First-principles data

Crystal  Case  Theory  Remark  Principal ²⁹Si hyperfine value (smallest in size) [MHz]  Principal ²⁹Si hyperfine value (middle in size) [MHz]  Principal ²⁹Si hyperfine value (largest in size) [MHz]
elemental silicon-I  S_Si–Ga_Si, charge 0, spin 1/2, about C3v symmetry, nucleus: Si with 4 Si at 2.35 to 2.37 Å, 3.78 Å from the atom with the most spin, mean of 6 alike  HSE06 hybrid DFT  probably depends on the cell's size; the isotropic part lacks core polarization  -16.1  -17.2  -19.3